According to DFT-LDA, ZrFeCo4 (space group F-43m) has a net magnetic moment μ of 1.14 Bohr magnetons per atom.